Calculated properties

## Mo5B2As (I4/mcm)
r2SCAN results
formation energy: -0.30 eV per atom

## 9R-BaRuO3 (R-3m), substitutional Hf impurity at the Ru site (site 1 of 2), 1-in-6 replacement
HSE06 results
density of states within about 0.4 eV of the Fermi level: 0.317 states/eV per atom

## HfPtSi (P21/m)
r2SCAN results
shortest distance between two atoms: 2.428 Å

## Hf2Ni2AlAs (I-42d)
PBEsol results
elastic Debye temperature: 379.3 K

## Rh4Co5 (I4/mmm)
PBEsol results
elastic constant C13: 192.4 GPa
elastic constant C33: 351.9 GPa
elastic constant C44: 173.3 GPa
largest spin moment on one atom: 1.620 μB
Poisson's ratio (Hill average): 0.284
longitudinal speed of sound in a polycrystal: 6.090 km/s

## Au2Sn3 (R-3c)
HSE06 results
density of states within about 0.4 eV of the Fermi level: 0.373 states/eV per atom

## Sb4SiSe8 (F-43m)
HSE06 results
volume: 29.2 Å³ per atom

## ordered AgInS1.5Se0.5 (C2), substitutional Al impurity at the In site, 1-in-12 replacement
HSE06 results
calculated widest gap near the Fermi level: 1.477 eV
calculated gap between filled and empty levels: 1.477 eV

## LaNiO3 (R-3c), substitutional Pd impurity at the Ni site, 1-in-8 replacement
PBEsol+DMFT results
largest lasting moment of a d shell in the paramagnet: 1.109 μB
largest instantaneous moment of a d shell: 1.516 μB

## LaSe2 (P21/c)
r2SCAN results
formation energy: -2.03 eV per atom

## ordered Hf0.5Zr0.5TaSe4 (C2/m)
r²SCAN+D3(BJ) results
lattice constant a: 13.96 Å
lattice constant b: 3.607 Å
lattice constant c: 12.57 Å
density: 7.435 g/cm³
mean distance to the nearest neighbour: 2.606 Å
β of the conventional cell: 116.9 °

## La2Ni4InGa3 (P-4m2), neutral Ga-on-La antisite, 30-atom cell, from the pure elements
PBEsol results
formation energy: 2.90 eV

## Y6In2N (Fm-3m), (111) surface, d_slab = 22.1 Å
r2SCAN results
mean distance to the nearest neighbour: 2.603 Å
distance between the film's outermost nuclei: 19.76 Å
shortest distance between two atoms: 2.348 Å

## Ag2Al3 (P-3m1)
optB88-vdW results
density of states within about 0.4 eV of the Fermi level: 0.329 states/eV per atom

## FeNiRh4S8 (F-43m)
PBEsol results
energy of mixing from FeRh2S4 and NiRh2S4 in the Fd-3m structure: -8.967 meV/atom
density of states within about 0.4 eV of the Fermi level: 0.572 states/eV per atom

## MgLa2YO (P4/mmm), substitutional N impurity at the O site, 1-in-6 replacement
HSE06 results
substitution energy: 2.63 eV

## MnFe3Si4 (R3), Mo substituting for Fe, 1 in 12
r2SCAN results
remark: doubtful
substitution energy: 0.48 eV

## KNaLiAu3P2 (R3m)
AM05 results
formation energy: -0.39 eV per atom

## Sc2CF2 (P-3m1)
rVV10 results
elastic constant C33: 57.73 GPa
elastic constant C44: 65.10 GPa
Poisson's ratio (Hill average): 0.207

## TaW2N3 (P3m1), substitutional C impurity at the N site (site 3 of 6), 1-in-24 replacement
PBEsol results
density of states within about 0.4 eV of the Fermi level: 0.598 states/eV per atom

## La2Ag3CuSn4 (P-4m2), neutral Sn vacancy defect (site 2 of 3), periodic cell with 30 atoms
r2SCAN results
density of states within about 0.4 eV of the Fermi level: 0.407 states/eV per atom

## Sr2GeO4 (Fddd), (010) surface, d_slab = 10.4 Å
r2SCAN results
ionization potential: 5.36 eV

## Co3Ni (Pm-3m), (111) surface, 4.0 Å film
HSE06 results
remark: doubtful: the cells may be in different spin or electronic states, so their differences needn't come from the stated change
net magnetic moment: 1.72 μB per atom

## V3GaO8 (Cm)
vdW-DF results
remark: doubtful: it includes the strain energy of another functional's geometry
formation energy: -2.47 eV per atom